Computed values

* amorphous In-Ga-Zn oxide (In:Ga:Zn = 2:1:3), O atom (bonded to 4 Zn; 3.23 Å from the defect) at an O vacancy with one H 3.6 Å away (charge -1; as H on metal; the missing O was bonded to 1 In, 2 Ga and 1 Zn; the metals nearest to the vacant site are Ga at 1.3 Å, In at 1.7 Å, Zn at 2.7 Å, Ga at 3.1 Å and Zn at 3.3 Å): r2SCAN (remark: not checked against measurements; a learned potential made the glass; metals trap two of the electrons, and in HSE06 such forms are almost never as stable as charge +1; without the cell's charged background, about 0.2 eV higher per unit of positive charge; with the core hole its sign may differ) initial-state chemical shift of the O 1s binding energy from its mean in the defect-free film -0.06 eV, O 1s BE shift (initial state only, same atom, defective minus pristine) -0.04 eV
* amorphous 2:3:1 indium-gallium-zinc oxide, O atom (bonded to 1 In and 2 Ga; 2.38 Å from the defect) at an O vacancy (charge 0; the missing O was bonded to 2 In, 1 Ga and 1 Zn; nearest metals Zn at 1.4 Å, In at 1.8 Å, In at 2.3 Å, Ga at 2.7 Å and Ga at 3.8 Å): r2SCAN (remark: not checked against measurements; a learned potential made the glass; with the core hole its sign may differ) initial-state chemical shift of the O 1s binding energy from its mean in the defect-free film 0.14 eV, O 1s BE shift (initial state only, same atom, defective minus pristine) 0.36 eV
* amorphous In-Zn-O with In:Zn = 5:1, O atom (bonded to 2 In and 2 Zn; 3.68 Å from the defect) at interstitial H (charge +1; as a hydroxyl; nearest metals Zn at 2.5 Å, Zn at 2.5 Å, In at 2.7 Å, In at 2.7 Å and In at 2.8 Å): r2SCAN (remark: not checked against measurements; a learned potential made the glass; without the cell's charged background, about 0.2 eV higher per unit of positive charge; with the core hole its sign may differ) initial-state chemical shift of the O 1s binding energy from its mean in the defect-free film -0.31 eV, O 1s BE shift (initial state only, same atom, defective minus pristine) -0.01 eV
* amorphous Ga-Zn-O with Ga:Zn = 2:1, O atom (bonded to 2 Ga and 1 Zn; 2.84 Å from the defect) at interstitial H (charge +1; as a hydroxyl; nearest metals Ga at 2.4 Å, Zn at 2.5 Å, Ga at 2.5 Å, Ga at 2.6 Å and Zn at 3.3 Å): r2SCAN (remark: not checked against measurements; a learned potential made the glass; without the cell's charged background, about 0.2 eV higher per unit of positive charge; with the core hole its sign may differ) initial-state chemical shift of the O 1s binding energy from its mean in the defect-free film 0.03 eV, O 1s BE shift (initial state only, same atom, defective minus pristine) 0.14 eV
* amorphous In-Zn-O with In:Zn = 1:1, O atom (bonded to 1 In and 2 Zn; 2.88 Å from the defect) at an O vacancy (charge +2; the missing O was bonded to 2 In and 2 Zn; nearest metals Zn at 2.4 Å, In at 2.5 Å, Zn at 2.7 Å, In at 2.8 Å and Zn at 2.9 Å): r2SCAN (remark: not checked against measurements; a learned potential made the glass; without the cell's charged background, about 0.2 eV higher per unit of positive charge; with the core hole its sign may differ) initial-state chemical shift of the O 1s binding energy from its mean in the defect-free film 0.01 eV, O 1s BE shift (initial state only, same atom, defective minus pristine) 0.05 eV
* amorphous In-Ga-Zn oxide (In:Ga:Zn = 1:4:1), O atom (bonded to 1 In and 2 Ga; 3.08 Å from the defect) at an O vacancy holding one H (charge -1; as H on metal; the missing O was bonded to 3 Ga and 1 Zn; nearest metals Ga at 1.5 Å, Ga at 1.8 Å, Zn at 2.2 Å, Ga at 2.4 Å and Zn at 3.4 Å): r2SCAN (remark: not checked against measurements; a learned potential made the glass; it may ionize in a larger cell; metals trap two of the electrons, and in HSE06 such forms are almost never as stable as charge +1; without the cell's charged background, about 0.2 eV higher per unit of positive charge; with the core hole its sign may differ) initial-state chemical shift of the O 1s binding energy from its mean in the defect-free film -0.20 eV, O 1s BE shift (initial state only, same atom, defective minus pristine) -0.09 eV
* amorphous 4:2:3 indium-gallium-zinc oxide, O atom (bonded to 1 In, 1 Ga and 1 Zn; 3.24 Å from the defect) at an O vacancy with one H 2.7 Å away (charge -1; as H on metal; the missing O was bonded to 1 In, 1 Ga and 1 Zn; the metals nearest to the vacant site are Zn at 1.8 Å, In at 1.8 Å, In at 2.8 Å, In at 2.9 Å and Ga at 3.1 Å): r2SCAN (remark: not checked against measurements; a learned potential made the glass; metals trap two of the electrons, and in HSE06 such forms are almost never as stable as charge +1; without the cell's charged background, about 0.2 eV higher per unit of positive charge; with the core hole its sign may differ) initial-state chemical shift of the O 1s binding energy from its mean in the defect-free film 0.02 eV, O 1s BE shift (initial state only, same atom, defective minus pristine) 0.30 eV
* amorphous In-Zn-O with In:Zn = 2:1, O atom (bonded to 3 In and 1 Zn; 3.89 Å from the defect) at interstitial H (charge -1; as H on metal; nearest metals In at 1.8 Å, In at 1.9 Å, Zn at 2.9 Å, In at 3.0 Å and In at 3.2 Å): r2SCAN (remark: not checked against measurements; a learned potential made the glass; usually not the lowest form at this charge; without the cell's charged background, about 0.2 eV higher per unit of positive charge; with the core hole its sign may differ) initial-state chemical shift of the O 1s binding energy from its mean in the defect-free film 0.09 eV, O 1s BE shift (initial state only, same atom, defective minus pristine) 0.09 eV
* amorphous In-Zn-O with In:Zn = 1:2, O atom (bonded to 3 In and 1 Zn; 3.78 Å from the defect) at an O vacancy (charge +2; the missing O was bonded to 2 In and 2 Zn; nearest metals Zn at 2.2 Å, In at 2.5 Å, In at 2.6 Å, Zn at 2.7 Å and Zn at 3.1 Å): r2SCAN (remark: not checked against measurements; a learned potential made the glass; without the cell's charged background, about 0.2 eV higher per unit of positive charge; with the core hole its sign may differ) initial-state chemical shift of the O 1s binding energy from its mean in the defect-free film 0.43 eV, O 1s BE shift (initial state only, same atom, defective minus pristine) 0.19 eV
* amorphous Ga-Zn-O with Ga:Zn = 1:5, O atom (bonded to 1 Ga and 3 Zn; 3.26 Å from the defect) at interstitial H (charge -1; as H on metal; nearest metals Zn at 1.6 Å, Ga at 2.6 Å, Zn at 2.7 Å, Zn at 3.0 Å and Ga at 3.0 Å): r2SCAN (remark: not checked against measurements; a learned potential made the glass; usually not the lowest form at this charge; includes a lasting rearrangement of the glass; without the cell's charged background, about 0.2 eV higher per unit of positive charge; with the core hole its sign may differ) initial-state chemical shift of the O 1s binding energy from its mean in the defect-free film 0.30 eV, O 1s BE shift (initial state only, same atom, defective minus pristine) 0.16 eV
* amorphous In-Ga-O with In:Ga = 3:1, O atom (bonded to 2 In and 1 Ga; 2.57 Å from the defect) (the higher in shift of 2 such) at interstitial H (charge +1; as a hydroxyl; nearest metals In at 2.7 Å, In at 2.7 Å, In at 2.8 Å, Ga at 3.1 Å and In at 3.5 Å): r2SCAN (remark: not checked against measurements; a learned potential made the glass; without the cell's charged background, about 0.2 eV higher per unit of positive charge; with the core hole its sign may differ) initial-state chemical shift of the O 1s binding energy from its mean in the defect-free film 0.07 eV, O 1s BE shift (initial state only, same atom, defective minus pristine) 0.20 eV
* amorphous 5:1:6 indium-gallium-zinc oxide, O atom (bonded to 2 In and 1 Zn; 3.59 Å from the defect) at an O vacancy (charge 0; the missing O was bonded to 1 In and 3 Zn; nearest metals In at 1.8 Å, Zn at 1.9 Å, Zn at 2.1 Å, Zn at 2.7 Å and Zn at 3.7 Å): r2SCAN (remark: not checked against measurements; a learned potential made the glass; with the core hole its sign may differ) initial-state chemical shift of the O 1s binding energy from its mean in the defect-free film 0.25 eV, O 1s BE shift (initial state only, same atom, defective minus pristine) 0.30 eV
* amorphous InGaZnO4, O atom (bonded to 2 In, 1 Ga and 1 Zn; 3.32 Å from the defect) at an O vacancy with one H 2.6 Å away (charge -1; as H on metal; the missing O was bonded to 1 In, 1 Ga and 1 Zn; the metals nearest to the vacant site are In at 1.5 Å, Ga at 1.6 Å, Ga at 2.6 Å, Ga at 3.5 Å and Ga at 3.6 Å): r2SCAN (remark: not checked against measurements; a learned potential made the glass; the structure isn't a minimum in HSE06; metals trap two of the electrons, and in HSE06 such forms are almost never as stable as charge +1; without the cell's charged background, about 0.2 eV higher per unit of positive charge; with the core hole its sign may differ) initial-state chemical shift of the O 1s binding energy from its mean in the defect-free film -0.04 eV, O 1s BE shift (initial state only, same atom, defective minus pristine) -0.09 eV
* a-In₂O₃, O atom (bonded to 4 In; 3.18 Å from the defect) at interstitial H (charge +1; as a hydroxyl; nearest metals In at 2.6 Å, In at 2.7 Å, In at 2.7 Å, In at 2.9 Å and In at 2.9 Å): r2SCAN (remark: not checked against measurements; a learned potential made the glass; without the cell's charged background, about 0.2 eV higher per unit of positive charge; with the core hole its sign may differ) initial-state chemical shift of the O 1s binding energy from its mean in the defect-free film 0.23 eV, O 1s BE shift (initial state only, same atom, defective minus pristine) 0.04 eV
* amorphous 1:1:2 indium-gallium-zinc oxide, O atom (of a hydroxyl; neighbours In at 2.18 Å (which has 6 O), In at 2.19 Å (6 O); H at 0.967 Å; 0.97 Å from the defect) at an O vacancy holding two H (charge +2; as one H on metal and a hydroxyl; the missing O was bonded to 1 Ga and 2 Zn; nearest metals Ga at 1.9 Å, Zn at 2.0 Å, Zn at 2.5 Å, Ga at 3.3 Å and Zn at 3.4 Å): r2SCAN (remark: not checked against measurements; a learned potential made the glass; without the cell's charged background, about 0.2 eV higher per unit of positive charge; with the core hole its sign may differ) initial-state chemical shift of the O 1s binding energy from its mean in the defect-free film 0.44 eV, O 1s BE shift (initial state only, same atom, defective minus pristine) 1.22 eV
* amorphous Ga-Zn oxide (Ga:Zn = 1:1), O atom (bonded to 2 Ga and 1 Zn; 2.87 Å from the defect) at an O vacancy with one H 3.9 Å away (charge -1; as H on metal; the missing O was bonded to 3 Ga; the metals nearest to the vacant site are Ga at 1.3 Å, Ga at 1.5 Å, Zn at 1.8 Å, Zn at 3.2 Å and Zn at 3.3 Å): r2SCAN (remark: not checked against measurements; a learned potential made the glass; metals trap two of the electrons; without the cell's charged background, about 0.2 eV higher per unit of positive charge; with the core hole its sign may differ) initial-state chemical shift of the O 1s binding energy from its mean in the defect-free film -0.19 eV, O 1s BE shift (initial state only, same atom, defective minus pristine) -0.39 eV